formula & symmetry & theory & computed band gap [eV] \\
\hline
CrW$_3$(PO$_4$)$_6$ & P1, No. 1 & r2SCAN+U & 1.48 \\